Q: What does r²SCAN+U+rVV10 give for V2Cl3F (C2/m)?
A: The maximum sphere-projected spin moment is 2.26 Bohr magnetons.